## Mo₅Si₃ [I4/mcm], off-stoichiometric, +0.2 at.% Si
r2SCAN + dilute-defect thermodynamics results
remark: this method missed its lab check on diffusion in compounds
effective activation energy of diffusion perpendicular to the c axis at 300 °C, Mo interstitial mechanism, formation and migration included: 7.52 eV
effective activation energy of diffusion perpendicular to the c axis at 300 °C, Si interstitial mechanism, formation and migration included: 5.25 eV